formula	symmetry	case	theory	remark	result
Zr2V3Ir	R-3m	-	HSE06	-	G_VRH 85.78 GPa; Hill Young's modulus E_H 225.0 GPa; single-crystal elastic constant C11 293.2 GPa; single-crystal elastic constant C12 132.1 GPa; single-crystal elastic constant C13 153.1 GPa; single-crystal elastic constant C33 334.5 GPa
SnAu (110) surface	Pnma, #62	9.9 Å film	PBEsol	-	workfunction 4.29 eV
CuY3Mg3Ge2 (10-10) surface	P-62m, #189	6.2 Å film	r2SCAN	-	workfunction 3.09 eV
tetragonal TiPbO3	P4mm, #99	Sb_{Pb} defect, 1 in 8	HSE06	doubtful	computed largest energy gap near the Fermi level 2.630 eV; net spin magnetization integrated over the cell 0.999 μB